Calculated properties

Fe$_3$Co$_4$Pt$_3$ [P3m1, No. 156] / LDA (remark: doubtful: it includes the strain energy of another functional's geometry) / E$_{form}$: 0.12 eV/atom
Cd3ZnSe4 [P-43m], on the lattice of Cd3ZnS4 / MS-PBEl / directionally averaged hole effective mass (harmonic mean): 0.246 m_e